First-principles data

compound, space group, system, functional, substitution energy [eV]
ScSiGeTaO8, I-4m2, "Nb substituting for Ta, 1 in 4", r2SCAN meta-GGA, 0.7
beta-Ge3N4, -, "substitutional Fe impurity at the Ge site, on 1 of 18 sublattice sites", r2SCAN+rVV10, 2.1